{"compound": "tetragonal Cu2ZnGeSe4(101)/rhombohedral MoS2(0001) interface", "method": "r²SCAN+rVV10", "ideal work of separation (W_sep) [J m-2]": 0.239, "minimum atom–atom distance between film and substrate [Å]": 3.33, "dipole-induced potential shift at the interface [eV]": -0.0914}
{"compound": "cubic Cu(100)/cubic NbIr3(110) interface, coincidence cell 3", "method": "r²SCAN+rVV10", "ideal work of separation (W_sep) [J m-2]": 3.92, "minimum atom–atom distance between film and substrate [Å]": 2.37, "work function difference (Cu minus NbIr3) [eV]": 0.00364}
{"compound": "cubic Pt(111)/cubic Ti3AlC(110) interface, coincidence cell 4", "method": "r²SCAN+rVV10", "ideal work of separation (W_sep) [J m-2]": 6.26, "minimum atom–atom distance between film and substrate [Å]": 2.41, "work function difference (Pt minus Ti3AlC) [eV]": 2.52}
{"compound": "cubic Cu(111)/trigonal Er2O2Se(0001) interface", "method": "r²SCAN+rVV10", "remark": "this method failed a lab check: work of separation", "ideal work of separation (W_sep) [J m-2]": 1.05}
{"compound": "cubic TbTe(100)/cubic V(100) interface, coincidence cell 3", "method": "r²SCAN+rVV10", "ideal work of separation (W_sep) [J m-2]": 1.83, "minimum atom–atom distance between film and substrate [Å]": 2.66, "work function difference (TbTe minus V) [eV]": -0.846}
{"compound": "cubic Ag(111)/rhombohedral Bi2Te2S(0001) interface", "method": "r²SCAN+rVV10", "remark": "this method failed a lab check: work of separation", "ideal work of separation (W_sep) [J m-2]": 0.709}
{"compound": "cubic HoTe(100)/cubic InTe(100) interface", "method": "r²SCAN+rVV10", "ideal work of separation (W_sep) [J m-2]": 1.54, "minimum atom–atom distance between film and substrate [Å]": 3.11, "work function difference (HoTe minus InTe) [eV]": -1.24}
{"compound": "tetragonal ZrAl3(001)/tetragonal MnAl(001) interface", "method": "r²SCAN+rVV10", "ideal work of separation (W_sep) [J m-2]": 4.38, "minimum atom–atom distance between film and substrate [Å]": 2.61, "work function difference (ZrAl3 minus MnAl) [eV]": 0.379}
{"compound": "tetragonal TiAl(101)/trigonal SrMg2As2(0001) interface, coincidence cell 3", "method": "r²SCAN+rVV10", "remark": "this method failed a lab check: work of separation", "ideal work of separation (W_sep) [J m-2]": 1.25}
{"compound": "cubic CdSe(110)/cubic InP(110) interface", "method": "r²SCAN+rVV10", "ideal work of separation (W_sep) [J m-2]": 1.30, "minimum atom–atom distance between film and substrate [Å]": 2.51, "dipole-induced potential shift at the interface [eV]": 0.0765}
{"compound": "hexagonal LaGa2(0001)/hexagonal Ru(0001) interface", "method": "r²SCAN+rVV10", "ideal work of separation (W_sep) [J m-2]": 3.83, "minimum atom–atom distance between film and substrate [Å]": 2.56, "work function difference (LaGa2 minus Ru) [eV]": -0.629}
{"compound": "cubic CaS(100)/tetragonal LaSF(101) interface, coincidence cell 3", "method": "r²SCAN+rVV10", "ideal work of separation (W_sep) [J m-2]": 0.943, "minimum atom–atom distance between film and substrate [Å]": 2.34, "dipole-induced potential shift at the interface [eV]": -0.830}
{"compound": "P-3m1 CaCd2P2(0001) on P42/nmc HfO2(001), fit 2", "method": "r²SCAN+rVV10", "ideal work of separation (W_sep) [J m-2]": 0.709, "minimum atom–atom distance between film and substrate [Å]": 2.31, "dipole-induced potential shift at the interface [eV]": -0.619}
{"compound": "cubic Al(111)/rhombohedral Ba3As2O8(0001) interface, coincidence cell 2", "method": "r²SCAN+rVV10", "remark": "this method failed a lab check: work of separation", "ideal work of separation (W_sep) [J m-2]": 0.470}
{"compound": "bilayer Td-MoTe2", "method": "r²SCAN+rVV10", "remark": "this method failed a lab check: work of separation", "work of adhesion (Wad) [J m-2]": 0.330}
{"compound": "cubic Ag(111)/tetragonal Ti3Ge(101) interface, coincidence cell 2", "method": "r²SCAN+rVV10", "ideal work of separation (W_sep) [J m-2]": 2.48, "minimum atom–atom distance between film and substrate [Å]": 2.56, "work function difference (Ag minus Ti3Ge) [eV]": 0.530}